We ran r2SCAN on Bi diffusing along the Σ11 (113)[11̄0] STGB of fcc Cu (remark: this method missed its lab check) and found that its segregation energy from its most stable site in bulk Cu (negative if bound) is -0.59 eV.